Calculated properties

Calculations on the neutral H interstitial in Ni$_3$PdTiZr$_2$As$_4$ (P1) (33-atom supercell, elemental reference states) with r2SCAN yield a defect formation energy of 0.6 eV.
Calculations on the (001) surface of Y2Se3 (Fddd) (6.0 Å film) with LDA yield an ionization energy of 5.2 eV.
With PBEsol, we obtain for substitutional Sn on the As site (site 2 of 2) in ordered InAs$_{0.75}$Sb$_{0.25}$ (I$\bar{4}$2m) (1 out of 12) a substitution energy of 1.0 eV.
With r2SCAN, we obtain for Mo2SSe3 (Pmc21) a calculated band gap of 1.0 eV.
Calculations on the neutral Bi vacancy (site 1 of 2) in Bi$_2$RuLiO$_6$ (R3) (30-atom supercell, elemental reference states) with r2SCAN (remark: not the ground state) yield a defect formation energy of 4.8 eV.
Calculations on ordered SrScAgTe$_{0.5}$Se$_{2.5}$ (Cm) with r2SCANh yield a median energy of the optical transitions of 5.365 eV.
With r2SCAN, we obtain for AlGaNAs (Pmn2$_1$) a density of states within about 0.4 eV of the Fermi level of 0.038 states/eV per atom.
With PBEsol, we obtain for Ba2Zn2PSbO (P1) (remark: doubtful: it relaxed to a cell whose proportions differ from the given one's by over 8%) a volume of 23 Å³/atom.